First-principles data

La<sub>4</sub>Ni<sub>3</sub>Pb<sub>4</sub> (R3), Ni<sub>Pb</sub>[0] (7-fold site), supercell size: 33 atoms | DFT-HSE06 | near-Fermi-level density of states (DOS, window half-width ≈ 0.4 eV): 0.546 states/eV per atom
ScSi (scandium monosilicide) (Pnma), Ga<sub>Si</sub>, 1 of 16 replaced | DFT-PBEsol | near-Fermi-level density of states (DOS, window half-width ≈ 0.4 eV): 0.529 states/eV per atom
Ir<sub>2</sub>AuZn<sub>4</sub> (Cmmm), Va<sub>Ir</sub>[0], supercell size: 28 atoms | DFT (LDA) | near-Fermi-level density of states (DOS, window half-width ≈ 0.4 eV): 0.290 states/eV per atom
WAl<sub>4</sub> (Cm), Ga<sub>Al</sub> (site 4 of 7), 1 of 24 replaced | DFT-HSE06 | near-Fermi-level density of states (DOS, window half-width ≈ 0.4 eV): 0.250 states/eV per atom
Ni<sub>2</sub>Ge (dinickel germanide) (P6<sub>3</sub>/mmc), Ta<sub>Ge</sub>, x_Ta = 16.7% | r2SCAN+SOC | near-Fermi-level density of states (DOS, window half-width ≈ 0.4 eV): 0.495 states/eV per atom
CaVB<sub>4</sub> (P6/mmm), Va<sub>Ca</sub>[0], supercell size: 24 atoms | DFT (LDA) | near-Fermi-level density of states (DOS, window half-width ≈ 0.4 eV): 0.281 states/eV per atom
rock-salt hafnium carbide, Rh<sub>Hf</sub>, 1 of 16 replaced | PBEsol+U | near-Fermi-level density of states (DOS, window half-width ≈ 0.4 eV): 0.239 states/eV per atom
WRh<sub>6</sub>Sn (P4/mmm) | r2SCAN+SOC | near-Fermi-level density of states (DOS, window half-width ≈ 0.4 eV): 0.641 states/eV per atom
Mg<sub>5</sub>CuZn<sub>4</sub> (P4/mmm), Va<sub>Mg</sub>[0] (site 3 of 3), supercell size: 40 atoms | DFT-r2SCAN | near-Fermi-level density of states (DOS, window half-width ≈ 0.4 eV): 0.301 states/eV per atom
PtPdAgGa (P4mm), Ag<sub>Pt</sub>[0], supercell size: 32 atoms | DFT-r2SCAN | near-Fermi-level density of states (DOS, window half-width ≈ 0.4 eV): 0.261 states/eV per atom
Ti<sub>4</sub>RhPd (P4/mmm) | vdW-DF2 | near-Fermi-level density of states (DOS, window half-width ≈ 0.4 eV): 0.762 states/eV per atom
ordered La<sub>4</sub>As<sub>2.5</sub>P<sub>0.5</sub> (I-4), Va<sub>La</sub>[0] (3-fold site), supercell size: 28 atoms | vdW-DF3-opt1 | near-Fermi-level density of states (DOS, window half-width ≈ 0.4 eV): 0.783 states/eV per atom